Computed values

In the lab, La2S3 (Pnma) shows a formation enthalpy of -1287 kJ/mol (orthorhombic). When La2S3 (Pnma) is calculated with r²SCAN, the energy of formation is -2.52 eV/atom.